First-principles data

P4/mmm TiAlN2(001) [rock salt (100)] on R-3m LiCoO2(10-14) by r²SCAN+rVV10 with HSE06 band edges (remark: this method failed a lab check: a barrier's change between two metals on one substrate) → barrier height Φ<sub>Bn</sub> 1.08 eV, barrier height Φ<sub>Bp</sub> 3.17 eV